Simulation summary

Crystal; Space group; System; Theory; Energy relative to the unstrained cell [meV/atom]; Mean in-plane stress, positive in tension [GPa]
CdZnSeTe; P3m1; +3% biaxial strain in the (10-10) plane, other dimensions held; DFT-PBE; 15.40; 2.713